{"compound": "zinc-blende boron nitride", "system": "vacant B site, charge 0, spin 3/2, about Td symmetry, nucleus: B with 4 N at 1.52 to 1.58 Å, 1.52 Å from the atom with the most spin, mean of 12 alike", "method": "PBEsol on HSE06 geometries", "a_iso(¹¹B) [MHz]": -4.14, "b(¹¹B) (A∥ = a + 2b) [MHz]": 0.91, "site spin magnetisation (Voronoi-cell integration) [electrons]": 0.001}